PBEsol gives Nb₈Pd (space group #139) a V/N of 17.2 A^3/atom. HSE06 predicts that Pb5SnSe5S (space group Pm) has a V/N of 28.7 A^3/atom. MS-PBEl gives Zr₃Rh₂PdIn₃ (space group #189) a V/N of 19.0 A^3/atom. HSE06 predicts that HfTi2SiO8 (space group Cmm2) has a V/N of 10.2 A^3/atom. PBEsol gives Y5LuRu4Ni2 (space group I4/mmm) a V/N of 18.6 A^3/atom. PBEsol predicts that AcZnPO (space group #129) has a V/N of 18.7 A^3/atom. r2SCAN gives YBiSb₄O₈BrCl (space group #107) a V/N of 16.3 A^3/atom. r2SCAN predicts that MgPbSe2 (space group R3m) has a V/N of 25.0 A^3/atom. r2SCAN+D3(BJ)-ATM gives Na2Li2CaBi2 (space group R-3m) a V/N of 25.9 A^3/atom. OFR2 gives SrCaAs₂P₄ (space group #1) a V/N of 22.1 A^3/atom. r2SCAN predicts that Co₄Pd₂Ni (space group #160) has a V/N of 12.1 A^3/atom. r2SCAN predicts that Hg₃Se₂Te (space group #157) has a V/N of 31.6 A^3/atom. r2SCAN predicts that CaY₃In₈ (space group #160) has a V/N of 25.5 A^3/atom. r2SCAN+rVV10 predicts that RbIO₂F₂ (space group #29) has a V/N of 18.2 A^3/atom. PET-OMat-S+D3(BJ) (machine-learned potential) gives YHo₂Cs₃Se₆ (space group #12) (remark: not the ground state) a V/N of 31.5 A^3/atom. SevenNet-l3i5 (machine-learned potential) gives BaAgAlSn₂ (space group #5) a V/N of 27.6 A^3/atom.